Simulation summary

According to r²SCAN, Cu2V4O11 (space group P-1) has a V/N of 12.3 A^3/atom.

According to r²SCAN, Ag3SrTa3O10 (space group Fmm2) has a V/N of 13.8 A^3/atom.

At the r2SCAN+rVV10 level, NaF2 (space group Immm) shows a V/N of 13.6 A^3/atom.

According to r2SCAN+rVV10, MgMn2P2 (space group P-3m1) has a V/N of 17.3 A^3/atom.